Computed values

[PBEsol+U+V (U and V by linear response)] Rb2MnPdF6 (#123), element: Pd: largest moment of an atom by PBEsol+U+V = 4.17 μB
[PBEsol+U+V (U and V by linear response)] CsMnBr3 (#221), element: Mn: largest moment of an atom by PBEsol+U+V = 4.56 μB
[PBEsol+U+V (U and V by linear response)] VTcI6 (#84), element: V: largest moment of an atom by PBEsol+U+V = 2.63 μB
[PBEsol+U+V (U and V by linear response)] Cs7Cu2Cl11 (#2), element: Cu: largest moment of an atom by PBEsol+U+V = 0.58 μB
[PBEsol+U+V (U and V by linear response)] RbCoCl3 (#221), element: Co: largest moment of an atom by PBEsol+U+V = 2.68 μB
[PBEsol+U+V (U and V by linear response)] CrSbO4 (I41md), element: Cr: largest moment of an atom by PBEsol+U+V = 2.46 μB
[PBEsol+U+V (U and V by linear response)] LiV2F6 (#149), element: V: largest moment of an atom by PBEsol+U+V = 2.27 μB
[PBEsol+U+V (U and V by linear response)] rock-salt CoO, element: Co: largest moment of an atom by PBEsol+U+V = 2.60 μB
[PBEsol+U+V (U and V by linear response)] Mn2FeO6 (P1), element: Fe: largest moment of an atom by PBEsol+U+V = 3.82 μB
[PBEsol+U+V (U and V by linear response)] Rb2NiPdF6 (#123), element: Pd: largest moment of an atom by PBEsol+U+V = 1.72 μB
[PBEsol+U+V (U and V by linear response)] AgCo2GaSe4 (Pmn21), element: Co: largest moment of an atom by PBEsol+U+V = 2.50 μB
[PBEsol+U+V (U and V by linear response)] NaFeOSe (#33), element: Fe: largest moment of an atom by PBEsol+U+V = 3.44 μB